Task: estimate the HISS result for V_O+NH near the interface of amorphous Al$_{2}$O$_{3}$ on amorphous InGaZn$_{4}$O$_{7}$ (distance from interface 1 into the amorphous Al$_{2}$O$_{3}$: 0.1 Å) (remark: one site in one model; shallow levels aren't counted; the passivant doesn't stay bonded at the defect; includes a wider rearrangement of the stack).
Answer: stable charge with the Fermi level at the VBM of amorphous InGaZn4O7 2 e and stable charge with the Fermi level at the CBM of amorphous InGaZn4O7 0.00 e

Q: What does DFT (r2SCAN) give for V_O–N complex near the a-HfO$_{2}$/a-InGaZn$_{4}$O$_{7}$ interface (distance from interface 1 into the amorphous InGaZn$_{4}$O$_{7}$: 6.7 Å) (remark: one site in one model; shallow levels aren't counted; includes a wider rearrangement of the stack)?
A: The stable charge with the Fermi level at the VBM of amorphous InGaZn4O7 is 3 e and the stable charge with the Fermi level at the CBM of amorphous InGaZn4O7 is -1 e.